freestanding (111)-oriented ZrO<sub>2</sub> thin film 5 cation layers thick, cut from the ferroelectric orthorhombic Pca2_1 phase, polar axis along c, each face with 1 × (2 N substituted for 3 O) per 46 Å² surface cell / r2SCAN+rVV10 (remark: not checked against measurements; it may have no barrier to the lower form; only metastable) / ECoN in cation layer 1 (numbered from the positive face of the polarization): 5.5 / ECoN in cation layer 2 (numbered from the positive face of the polarization): 6.2 / ECoN in cation layer 3 (numbered from the positive face of the polarization): 6.2 / ECoN in cation layer 4 (numbered from the positive face of the polarization): 6.3 / ECoN in cation layer 5 (numbered from the positive face of the polarization): 5.3
freestanding (011)-oriented HfO<sub>2</sub> thin film 8 cation layers thick, cut from the ferroelectric orthorhombic Pca2_1 phase, polarization along c, NH substituted for O on both surfaces, 3 per surface per 37 Å² cell / r2SCAN+rVV10 (remark: not checked against measurements) / ECoN in cation layer 1 (numbered from the positive face of the polarization): 5.6 / ECoN in cation layer 2 (numbered from the positive face of the polarization): 6.5 / ECoN in cation layer 3 (numbered from the positive face of the polarization): 6.7 / ECoN in cation layer 4 (numbered from the positive face of the polarization): 6.4 / ECoN in cation layer 5 (numbered from the positive face of the polarization): 6.5 / ECoN in cation layer 6 (numbered from the positive face of the polarization): 6.6